Relaxed structures from a DFT study of these cases, among others:
- the reaction 1/2 Cl2(g) → Cl(surface) on initially bare RuAl(110), after adsorbing 1.0 Cl per nm²
- the reaction Cl(g) → Cl(surface) on initially bare RuAl(110), after adsorbing 1.0 Cl per nm²
- the reaction HCl(g) → Cl(surface) + 1/2 H2(g) on initially bare RuAl(110), after adsorbing 1.0 Cl per nm²
- the removal of one surface atom as Ru(g) on initially bare RuAl(110), after adsorbing 1.0 Cl per nm²
- the removal of one surface atom as Ru(g) on bare RuAl(110)
- the reaction 1/2 Cl2(g) → Cl(surface) on initially bare RuAl(110), after adsorbing 4.0 Cl per nm²
- the reaction Cl(g) → Cl(surface) on initially bare RuAl(110), after adsorbing 4.0 Cl per nm²
- the reaction HCl(g) → Cl(surface) + 1/2 H2(g) on initially bare RuAl(110), after adsorbing 4.0 Cl per nm²

They can include metastable forms and reference structures, such as a clean host or a free molecule. Learned potentials proposed many of the starting structures, and made any amorphous part.

The surface at one coverage (Al32ClRu32, net moment 0.1 μB), relaxed in r2SCAN+rVV10 with the first 32 atoms held:
65
Lattice="11.9071 0 0 -5.9535 8.4196 0 0 0 26" pbc="T T F"
Al 1.488 0 2
Al 4.465 0 2
Al 7.442 0 2
Al 10.419 0 2
Ru 0 2.105 2
Ru 2.977 2.105 2
Ru 5.954 2.105 2
Ru 8.93 2.105 2
Al -1.488 4.21 2
Al 1.488 4.21 2
Al 4.465 4.21 2
Al 7.442 4.21 2
Ru -2.977 6.315 2
Ru 0 6.315 2
Ru 2.977 6.315 2
Ru 5.954 6.315 2
Ru 0 0 4.105
Ru 2.977 0 4.105
Ru 5.954 0 4.105
Ru 8.93 0 4.105
Al -1.488 2.105 4.105
Al 1.488 2.105 4.105
Al 4.465 2.105 4.105
Al 7.442 2.105 4.105
Ru -2.977 4.21 4.105
Ru 0 4.21 4.105
Ru 2.977 4.21 4.105
Ru 5.954 4.21 4.105
Al -4.465 6.315 4.105
Al -1.488 6.315 4.105
Al 1.488 6.315 4.105
Al 4.465 6.315 4.105
Al 1.488 0.012 6.23
Al 4.455 0.002 6.191
Al 7.442 -0.001 6.187
Al 10.429 0.002 6.191
Ru -0.005 2.105 6.189
Ru 2.982 2.105 6.189
Ru 5.958 2.104 6.191
Ru 8.926 2.104 6.191
Al -1.487 4.214 6.179
Al 1.488 4.214 6.188
Al 4.463 4.214 6.179
Al 7.442 4.208 6.185
Ru -2.981 6.32 6.205
Ru 0 6.319 6.197
Ru 2.977 6.319 6.197
Ru 5.958 6.32 6.205
Al 1.488 2.164 8.241
Ru 5.939 0 8.282
Ru 8.945 0 8.282
Al -1.464 2.085 8.277
Al 4.441 2.085 8.277
Al 7.442 2.078 8.287
Ru -0.018 4.224 8.283
Ru 2.994 4.224 8.283
Ru 5.936 4.17 8.28
Ru 8.948 4.17 8.28
Al 7.442 6.214 8.276
Al -1.499 6.317 8.282
Al 1.488 6.326 8.302
Al 4.476 6.317 8.282
Ru 0.012 0.03 8.364
Ru 2.965 0.03 8.364
Cl -4.465 7.657 10.207

The surface at one coverage (Al32Cl4Ru32, net moment 1.4 μB), relaxed in r2SCAN+rVV10 with the first 32 atoms held:
68
Lattice="11.9071 0 0 -5.9535 8.4196 0 0 0 26" pbc="T T F"
Al 1.488 0 2
Al 4.465 0 2
Al 7.442 0 2
Al 10.419 0 2
Ru 0 2.105 2
Ru 2.977 2.105 2
Ru 5.954 2.105 2
Ru 8.93 2.105 2
Al -1.488 4.21 2
Al 1.488 4.21 2
Al 4.465 4.21 2
Al 7.442 4.21 2
Ru -2.977 6.315 2
Ru 0 6.315 2
Ru 2.977 6.315 2
Ru 5.954 6.315 2
Ru 0 0 4.105
Ru 2.977 0 4.105
Ru 5.954 0 4.105
Ru 8.93 0 4.105
Al -1.488 2.105 4.105
Al 1.488 2.105 4.105
Al 4.465 2.105 4.105
Al 7.442 2.105 4.105
Ru -2.977 4.21 4.105
Ru 0 4.21 4.105
Ru 2.977 4.21 4.105
Ru 5.954 4.21 4.105
Al -4.465 6.315 4.105
Al -1.488 6.315 4.105
Al 1.488 6.315 4.105
Al 4.465 6.315 4.105
Al 1.488 0.006 6.185
Al 4.465 0.006 6.194
Al 7.442 0.006 6.185
Al 10.419 0.006 6.194
Ru 0 2.105 6.19
Ru 2.977 2.105 6.19
Ru 5.954 2.105 6.19
Ru 8.93 2.105 6.19
Al -1.488 4.204 6.185
Al 1.488 4.204 6.194
Al 4.465 4.204 6.185
Al 7.442 4.204 6.194
Ru -2.977 6.315 6.219
Ru 0 6.315 6.219
Ru 2.977 6.315 6.219
Ru 5.954 6.315 6.219
Al 1.488 2.024 8.234
Al 7.442 2.024 8.234
Al -1.488 2.186 8.234
Al 4.465 2.186 8.234
Ru 3.027 0.05 8.328
Ru 5.904 0.05 8.328
Ru 8.98 0.05 8.328
Ru 11.857 0.05 8.328
Ru 0.05 4.16 8.329
Ru 2.927 4.16 8.328
Ru 6.003 4.16 8.329
Ru 8.88 4.16 8.328
Al -1.488 6.186 8.28
Al 4.465 6.186 8.28
Al -4.465 6.443 8.28
Al 1.488 6.443 8.28
Cl 1.488 5.043 10.185
Cl 7.442 5.043 10.185
Cl -1.489 7.587 10.185
Cl 4.465 7.587 10.185

The surface at one coverage (Al32Cl8Ru32, net moment 7.5 μB), relaxed in r2SCAN+rVV10 with the first 32 atoms held:
72
Lattice="11.9071 0 0 -5.9535 8.4196 0 0 0 26" pbc="T T F"
Al 1.488 0 2
Al 4.465 0 2
Al 7.442 0 2
Al 10.419 0 2
Ru 0 2.105 2
Ru 2.977 2.105 2
Ru 5.954 2.105 2
Ru 8.93 2.105 2
Al -1.488 4.21 2
Al 1.488 4.21 2
Al 4.465 4.21 2
Al 7.442 4.21 2
Ru -2.977 6.315 2
Ru 0 6.315 2
Ru 2.977 6.315 2
Ru 5.954 6.315 2
Ru 0 0 4.105
Ru 2.977 0 4.105
Ru 5.954 0 4.105
Ru 8.93 0 4.105
Al -1.488 2.105 4.105
Al 1.488 2.105 4.105
Al 4.465 2.105 4.105
Al 7.442 2.105 4.105
Ru -2.977 4.21 4.105
Ru 0 4.21 4.105
Ru 2.977 4.21 4.105
Ru 5.954 4.21 4.105
Al -4.465 6.315 4.105
Al -1.488 6.315 4.105
Al 1.488 6.315 4.105
Al 4.465 6.315 4.105
Al 4.465 0.003 6.204
Al 10.419 0.003 6.204
Ru 0 2.105 6.199
Ru 2.977 2.105 6.199
Ru 5.954 2.105 6.199
Ru 8.93 2.105 6.199
Al -1.488 4.213 6.204
Al 1.488 4.207 6.204
Al 4.465 4.213 6.204
Al 7.442 4.207 6.204
Ru -2.977 6.315 6.199
Ru 0 6.315 6.199
Ru 2.977 6.315 6.199
Ru 5.954 6.315 6.199
Al -4.465 8.417 6.204
Al 1.488 8.417 6.204
Al 1.488 2.056 8.183
Al 7.442 2.056 8.182
Al -1.488 2.154 8.183
Al 4.465 2.154 8.183
Al 1.488 6.266 8.182
Al 7.442 6.266 8.182
Al -1.488 6.363 8.182
Al 4.465 6.363 8.182
Ru 0 0 8.396
Ru 2.977 0 8.396
Ru 5.953 0 8.396
Ru 8.931 0 8.396
Ru -2.977 4.21 8.396
Ru 0 4.21 8.396
Ru 2.977 4.21 8.396
Ru 5.954 4.21 8.396
Cl 4.465 0.991 10.179
Cl 10.419 0.991 10.179
Cl 1.488 3.219 10.179
Cl 7.442 3.219 10.179
Cl -1.488 5.2 10.179
Cl 4.465 5.2 10.179
Cl -4.465 7.429 10.179
Cl 1.489 7.429 10.179

The surface at one coverage (Al32Cl12Ru32, net moment 0.3 μB), relaxed in r2SCAN+rVV10 with the first 32 atoms held:
76
Lattice="11.9071 0 0 -5.9535 8.4196 0 0 0 26" pbc="T T F"
Al 1.488 0 2
Al 4.465 0 2
Al 7.442 0 2
Al 10.419 0 2
Ru 0 2.105 2
Ru 2.977 2.105 2
Ru 5.954 2.105 2
Ru 8.93 2.105 2
Al -1.488 4.21 2
Al 1.488 4.21 2
Al 4.465 4.21 2
Al 7.442 4.21 2
Ru -2.977 6.315 2
Ru 0 6.315 2
Ru 2.977 6.315 2
Ru 5.954 6.315 2
Ru 0 0 4.105
Ru 2.977 0 4.105
Ru 5.954 0 4.105
Ru 8.93 0 4.105
Al -1.488 2.105 4.105
Al 1.488 2.105 4.105
Al 4.465 2.105 4.105
Al 7.442 2.105 4.105
Ru -2.977 4.21 4.105
Ru 0 4.21 4.105
Ru 2.977 4.21 4.105
Ru 5.954 4.21 4.105
Al -4.465 6.315 4.105
Al -1.488 6.315 4.105
Al 1.488 6.315 4.105
Al 4.465 6.315 4.105
Al 10.392 0.024 6.144
Ru 3.006 6.306 6.145
Al 1.504 0.028 6.213
Al 4.475 0.018 6.241
Al 7.453 0.009 6.217
Ru 2.976 2.12 6.208
Ru 5.949 2.087 6.237
Ru 8.933 2.121 6.203
Al -1.472 4.215 6.217
Al 1.442 4.228 6.205
Al 4.512 4.212 6.176
Al 7.463 4.202 6.203
Ru -0.011 6.327 6.22
Ru 5.954 6.339 6.195
Ru 0.024 2.095 6.26
Ru -3.028 6.327 6.26
Al 1.568 6.31 8.139
Al 1.483 2.06 8.243
Al 10.397 2.114 8.166
Al 4.482 2.188 8.23
Al 7.474 2.257 8.187
Ru 2.935 4.184 8.216
Al 4.387 6.168 8.235
Al -1.469 6.432 8.209
Ru -2.858 4.295 8.347
Ru 5.996 4.3 8.313
Ru 7.369 6.412 8.265
Ru 5.764 8.32 8.378
Ru 3.038 8.395 8.352
Ru 0.119 8.363 8.471
Ru 0.077 4.248 8.622
Cl 4.407 0.894 10.018
Cl -2.975 6.16 10.046
Cl 1.23 0.792 10.065
Cl 7.715 1.076 10.102
Cl 0.21 6.468 10.131
Cl -1.567 3.205 10.169
Cl 4.371 7.376 10.208
Cl 1.881 3.852 10.283
Cl 5.707 4.041 10.708
Cl 6.785 6.801 12.605
Al 6.598 4.694 12.728
Cl 8.448 3.682 12.865
Cl 5.073 4.002 13.991

The surface at one coverage (Al32Cl12Ru32, net moment 2.7 μB), relaxed in r2SCAN+rVV10 with the first 32 atoms held:
76
Lattice="11.9071 0 0 -5.9535 8.4196 0 0 0 26" pbc="T T F"
Al 1.488 0 2
Al 4.465 0 2
Al 7.442 0 2
Al 10.419 0 2
Ru 0 2.105 2
Ru 2.977 2.105 2
Ru 5.954 2.105 2
Ru 8.93 2.105 2
Al -1.488 4.21 2
Al 1.488 4.21 2
Al 4.465 4.21 2
Al 7.442 4.21 2
Ru -2.977 6.315 2
Ru 0 6.315 2
Ru 2.977 6.315 2
Ru 5.954 6.315 2
Ru 0 0 4.105
Ru 2.977 0 4.105
Ru 5.954 0 4.105
Ru 8.93 0 4.105
Al -1.488 2.105 4.105
Al 1.488 2.105 4.105
Al 4.465 2.105 4.105
Al 7.442 2.105 4.105
Ru -2.977 4.21 4.105
Ru 0 4.21 4.105
Ru 2.977 4.21 4.105
Ru 5.954 4.21 4.105
Al -4.465 6.315 4.105
Al -1.488 6.315 4.105
Al 1.488 6.315 4.105
Al 4.465 6.315 4.105
Al 4.466 -0.001 6.152
Al -1.491 4.199 6.188
Al 1.49 4.2 6.187
Al 4.463 4.199 6.188
Al 7.444 4.2 6.187
Ru -2.976 6.282 6.183
Ru 0 6.278 6.181
Ru 2.977 6.281 6.183
Ru 5.953 6.278 6.181
Al -4.466 8.418 6.152
Al 1.488 8.418 6.152
Al 4.466 8.419 6.152
Ru 0 2.136 6.366
Ru 2.977 2.136 6.364
Ru 5.954 2.136 6.366
Ru 8.93 2.136 6.364
Al -4.466 6.326 8.158
Al -1.487 6.325 8.159
Al 1.487 6.326 8.158
Al 4.466 6.325 8.159
Ru 0 0.039 8.265
Ru 5.954 0.04 8.265
Ru 8.93 0.05 8.253
Ru 2.977 0.05 8.253
Ru -1.49 2.163 8.516
Ru 1.49 2.164 8.516
Ru 4.463 2.164 8.517
Ru 7.444 2.164 8.516
Cl -1.488 4.504 9.449
Cl 1.489 4.502 9.448
Cl 7.442 4.502 9.448
Cl 4.466 4.505 9.451
Al -4.482 8.271 10.311
Al -1.473 8.271 10.31
Al 1.471 8.27 10.311
Al 4.482 8.27 10.311
Cl 1.493 1.92 11.038
Cl 4.46 1.92 11.037
Cl 7.447 1.919 11.038
Cl 10.413 1.919 11.038
Cl -2.978 7.207 11.655
Cl 2.976 7.206 11.653
Cl -0.001 7.366 11.809
Cl 5.953 7.366 11.81

The surface at one coverage (Al32Cl16Ru32, net moment 3.6 μB), relaxed in r2SCAN+rVV10 with the first 32 atoms held:
80
Lattice="11.9071 0 0 -5.9535 8.4196 0 0 0 26" pbc="T T F"
Al 1.488 0 2
Al 4.465 0 2
Al 7.442 0 2
Al 10.419 0 2
Ru 0 2.105 2
Ru 2.977 2.105 2
Ru 5.954 2.105 2
Ru 8.93 2.105 2
Al -1.488 4.21 2
Al 1.488 4.21 2
Al 4.465 4.21 2
Al 7.442 4.21 2
Ru -2.977 6.315 2
Ru 0 6.315 2
Ru 2.977 6.315 2
Ru 5.954 6.315 2
Ru 0 0 4.105
Ru 2.977 0 4.105
Ru 5.954 0 4.105
Ru 8.93 0 4.105
Al -1.488 2.105 4.105
Al 1.488 2.105 4.105
Al 4.465 2.105 4.105
Al 7.442 2.105 4.105
Ru -2.977 4.21 4.105
Ru 0 4.21 4.105
Ru 2.977 4.21 4.105
Ru 5.954 4.21 4.105
Al -4.465 6.315 4.105
Al -1.488 6.315 4.105
Al 1.488 6.315 4.105
Al 4.465 6.315 4.105
Al 1.544 4.258 6.115
Al -4.406 8.369 6.115
Al 4.454 0.02 6.207
Ru 2.888 2.104 6.218
Ru 5.96 2.107 6.159
Ru 9.003 2.105 6.213
Al 4.453 4.189 6.205
Al 7.458 4.214 6.219
Al -1.573 4.272 6.173
Ru -2.976 6.317 6.229
Ru -0.012 6.315 6.244
Ru 2.973 6.312 6.226
Ru 5.944 6.313 6.238
Al 1.499 8.416 6.215
Al 4.379 8.355 6.167
Ru -0.008 2.102 6.477
Ru 0.017 0.277 8.057
Al 4.496 2.108 8.115
Al 7.505 2.11 8.136
Ru 0.021 3.927 8.062
Al 1.489 6.189 8.19
Al 4.425 6.171 8.212
Al -4.462 6.446 8.188
Al -1.531 6.461 8.234
Ru 2.919 0.084 8.308
Ru 5.997 0.071 8.294
Ru 2.915 4.129 8.309
Ru 5.998 4.146 8.294
Ru 8.967 0.041 8.411
Ru -2.93 4.176 8.426
Cl 0.008 2.092 9.52
Cl 2.832 2.11 9.657
Cl 8.968 2.108 9.897
Cl -1.13 4.963 9.927
Cl 4.788 7.667 9.904
Cl 5.896 2.113 9.99
Cl 7.252 5.213 10.071
Cl 1.296 7.425 10.075
Cl 3.4 4.96 10.574
Cl -2.491 7.732 10.612
Cl 0.932 3.365 12.496
Cl -5.388 7.71 12.634
Al 2.57 4.65 12.801
Al -3.337 7.262 12.807
Cl -2.867 5.209 12.94
Cl 2.092 6.641 13.271
Cl 4.326 3.859 13.611
Cl 3.821 0.167 13.87

The surface at one coverage (Al32Cl16Ru32, net moment 4 μB), relaxed in r2SCAN+rVV10 with the first 32 atoms held:
80
Lattice="11.9071 0 0 -5.9535 8.4196 0 0 0 26" pbc="T T F"
Al 1.488 0 2
Al 4.465 0 2
Al 7.442 0 2
Al 10.419 0 2
Ru 0 2.105 2
Ru 2.977 2.105 2
Ru 5.954 2.105 2
Ru 8.93 2.105 2
Al -1.488 4.21 2
Al 1.488 4.21 2
Al 4.465 4.21 2
Al 7.442 4.21 2
Ru -2.977 6.315 2
Ru 0 6.315 2
Ru 2.977 6.315 2
Ru 5.954 6.315 2
Ru 0 0 4.105
Ru 2.977 0 4.105
Ru 5.954 0 4.105
Ru 8.93 0 4.105
Al -1.488 2.105 4.105
Al 1.488 2.105 4.105
Al 4.465 2.105 4.105
Al 7.442 2.105 4.105
Ru -2.977 4.21 4.105
Ru 0 4.21 4.105
Ru 2.977 4.21 4.105
Ru 5.954 4.21 4.105
Al -4.465 6.315 4.105
Al -1.488 6.315 4.105
Al 1.488 6.315 4.105
Al 4.465 6.315 4.105
Al 1.483 0.005 6.169
Al -1.496 4.214 6.189
Al 1.481 4.209 6.173
Al 4.471 4.219 6.166
Al 7.442 4.193 6.198
Ru -3.005 6.302 6.236
Ru -0.002 6.287 6.229
Ru 2.987 6.282 6.233
Ru 5.98 6.293 6.24
Al -1.492 8.396 6.207
Al 1.507 8.389 6.178
Al 4.465 8.405 6.153
Ru -0.016 2.122 6.267
Ru 2.973 2.108 6.286
Ru 5.957 2.066 6.269
Ru 8.937 2.094 6.269
Ru -0.022 0.224 8.196
Ru 8.981 0.153 8.248
Al 1.498 6.347 8.2
Al -1.524 6.397 8.194
Al 4.508 6.454 8.174
Ru 5.993 0.111 8.305
Ru 2.936 0.222 8.294
Ru 7.449 2.205 8.341
Ru 4.532 2.401 8.324
Al -4.481 6.52 8.262
Ru -1.515 2.332 8.369
Ru 1.466 2.363 8.355
Cl -1.685 4.563 9.512
Cl 1.524 4.585 9.622
Cl 4.638 4.329 9.804
Al 4.615 0.997 10.375
Cl 7.321 5.801 10.421
Cl -0.218 1.679 10.537
Cl 7.783 2.545 10.699
Cl 0.05 7.735 10.738
Cl 3.403 7.682 10.748
Cl 2.673 0.147 10.807
Al 6.262 3.974 11.442
Cl 4.889 2.26 12.204
Al -0.288 2.037 12.774
Al 3.127 7.655 12.933
Cl -1.795 3.413 13.16
Cl 6.54 4.814 13.337
Cl 1.648 2.382 13.444
Cl 2.99 5.652 13.488
Cl 5.199 8.39 13.544
Cl 7.697 0.596 13.688
